When Cl on the O site (Cl_O) in beta-gallia (in its lowest form at each charge) is calculated with DD-r²SCAN (remark: not checked against measurements), the lowest principal elastic dipole moment at charge +1 and EF = Ev (positive sign: defect expands the lattice) is 9.2 eV, the median eigenvalue of Pij for q = +1 and EF = Ev (positive = lattice expansion) is 11.4 eV and the highest principal component of the elastic dipole tensor, P_max (charge state +1, Fermi level at the valence band maximum, positive for expansion of the host) is 16.4 eV.
We ran r2SCAN on a B interstitial (B_i) in 4H-silicon carbide (P63mc, hexagonal) (in its lowest form at each charge) (remark: not checked against measurements) and found that its lowest principal elastic dipole moment at charge +1 and EF = Ev (positive sign: defect expands the lattice) is 1.5 eV, its median eigenvalue of Pij for q = +1 and EF = Ev (positive = lattice expansion) is 1.5 eV and its highest principal component of the elastic dipole tensor, P_max (charge state +1, Fermi level at the valence band maximum, positive for expansion of the host) is 9.3 eV.
When interstitial Fe in monoclinic HfO2 (P21/c) (in the lowest form on its migration path) is calculated with PBEsol (remark: a rival form or path lies close; the supercell may bias an open shell's anisotropy; not checked against measurements), the lowest principal elastic dipole moment at charge +3 and EF = Ev (positive sign: defect expands the lattice) is 1.6 eV, the median eigenvalue of Pij for q = +3 and EF = Ev (positive = lattice expansion) is 6.8 eV and the highest principal component of the elastic dipole tensor, P_max (charge state +3, Fermi level at the valence band maximum, positive for expansion of the host) is 16.6 eV.
When Ge on the Hf site (Ge_Hf) in ordered Hf0.5Zr0.5O2 (Pc, monoclinic) (an ordered alloy, in its lowest form at each charge) is calculated with DD-r²SCAN (remark: not checked against measurements), the lowest principal elastic dipole moment at charge -2 and EF = Ev (positive sign: defect expands the lattice) is 10.0 eV, the median eigenvalue of Pij for q = -2 and EF = Ev (positive = lattice expansion) is 13.2 eV and the highest principal component of the elastic dipole tensor, P_max (charge state -2, Fermi level at the valence band maximum, positive for expansion of the host) is 19.2 eV.
When a Mn interstitial (Mn_i) in diamond cubic silicon (in the lowest form on its migration path) is calculated with PBEsol (remark: the same calculation in r2SCAN missed its lab check), the lowest principal elastic dipole moment at charge +1 and EF = Ev (positive sign: defect expands the lattice) is 1.5 eV, the median eigenvalue of Pij for q = +1 and EF = Ev (positive = lattice expansion) is 1.5 eV and the highest principal component of the elastic dipole tensor, P_max (charge state +1, Fermi level at the valence band maximum, positive for expansion of the host) is 2.1 eV.
We ran r2SCAN on Fe on Al's site in wurtzite AlN (P63mc) (in its lowest form at each charge) (remark: not checked against measurements) and found that its lowest principal elastic dipole moment at charge +1 and EF = Ev (positive sign: defect expands the lattice) is 0.7 eV, its median eigenvalue of Pij for q = +1 and EF = Ev (positive = lattice expansion) is 0.7 eV and its highest principal component of the elastic dipole tensor, P_max (charge state +1, Fermi level at the valence band maximum, positive for expansion of the host) is 3.1 eV.
When Be on Al's site next to a vacancy of Al in α-Al2O3 (R-3c) (in the lowest form on its migration path) is calculated with HSE06 (remark: the pair may not be bound; a rival form or path lies close; not checked against measurements), the lowest principal elastic dipole moment at charge -4 and EF = Ev (positive sign: defect expands the lattice) is -2.3 eV, the median eigenvalue of Pij for q = -4 and EF = Ev (positive = lattice expansion) is 17.2 eV and the highest principal component of the elastic dipole tensor, P_max (charge state -4, Fermi level at the valence band maximum, positive for expansion of the host) is 21.6 eV.
When B on the Ga site next to Li on the Ga site (B_Ga–Li_Ga) in alpha-gallium(III) nitride (in its lowest form at each charge) is calculated with HSE06 (remark: not checked against measurements), the lowest principal elastic dipole moment at charge -2 and EF = Ev (positive sign: defect expands the lattice) is -17.3 eV, the median eigenvalue of Pij for q = -2 and EF = Ev (positive = lattice expansion) is -13.2 eV and the highest principal component of the elastic dipole tensor, P_max (charge state -2, Fermi level at the valence band maximum, positive for expansion of the host) is -12.5 eV.
We ran DD-r²SCAN on W on the Zr site (W_Zr) in monoclinic zirconium oxide (in its lowest form at each charge) (remark: not checked against measurements) and found that its lowest principal elastic dipole moment at charge +2 and EF = Ev (positive sign: defect expands the lattice) is -14.0 eV, its median eigenvalue of Pij for q = +2 and EF = Ev (positive = lattice expansion) is -6.3 eV and its highest principal component of the elastic dipole tensor, P_max (charge state +2, Fermi level at the valence band maximum, positive for expansion of the host) is -2.9 eV.